First-principles data

At the DFT (r2SCAN) level, tetragonal Y2 Zr1 (space group I4/mmm) shows a largest spin magnetic moment in an atom-centered sphere of 0.67 Bohr magnetons.
According to DFT (r2SCAN), monoclinic Cl6 Na2 Ru1 (space group P21/c) has a largest spin magnetic moment in an atom-centered sphere of 1.34 Bohr magnetons and an energy change from the most favourable altermagnetic order to the most favourable competing order of -0.9 meV per magnetic atom.
According to DFT (r2SCAN), rhombohedral Cu1 Mn1 S1 Se1 (space group R3m) has a largest spin magnetic moment in an atom-centered sphere of 4.00 Bohr magnetons.
According to DFT (r2SCAN), La2CoNi2 (space group C2/m) has a largest spin magnetic moment in an atom-centered sphere of 1.52 Bohr magnetons.
At the r²SCAN+U level, triclinic Cr1 Mn1 O6 W1 (space group P-1) shows a largest spin magnetic moment in an atom-centered sphere of 3.50 Bohr magnetons and an energy change from the most favourable altermagnetic order to the most favourable competing order of -73 meV per magnetic atom.
According to r²SCAN+rVV10, Rb2TcCl6 (space group I4/mmm) has a largest spin magnetic moment in an atom-centered sphere of 2.06 Bohr magnetons.
According to r²SCAN+U, orthorhombic Bi1 Fe1 O4 (space group Cmmm) has a largest spin magnetic moment in an atom-centered sphere of 4.00 Bohr magnetons.
According to r²SCAN+U, monoclinic Co2 Na7 O6 Rb1 (space group C2/m) has a largest spin magnetic moment in an atom-centered sphere of 2.37 Bohr magnetons.